Simulation summary

Task: estimate the PBEsol+DMFT result for Co3PdC (space group Pm-3m).
Answer: calculated E_gap 0.00 eV

Task: estimate the HISS result for Lu2ZrP3 (space group I4/mmm).
Answer: volume per atom 19.9 Å³/atom

Q: What does DFT-HSE06 give for AgLiMgO2 (space group C2/m)?
A: The volume per atom is 11.0 Å³/atom.

Q: What does OFR2 give for TaAs (space group R3m, #160)?
A: The average DOS within approximately ±0.2 eV of the Fermi level is 0.459 states/eV per atom and the mean Fermi velocity ⟨v_F⟩ is 3.088 10⁵ m/s.